Computed values

We ran r2SCAN+rVV10 on a surface Mo atom (bonded to 10 Mo, and to N of the adsorbate; 0.1 Å above the adsorbate-free surface's top heavy atom) beside the adsorbed product of the step NMe2* → MeN=CH2* + H* (earlier: NMe2 is adsorbed alone) on bare (110)-oriented molybdenum surface (coverage 0.89 × 10¹⁴ cm⁻²) (remark: the product may have lower forms) and found that its min. Mo-Mo bond distance is 2.65 Å, its longest Mo–Mo bond length is 3.18 Å and its Mo(surface)-N(adsorbate) bond distance is 2.20 Å.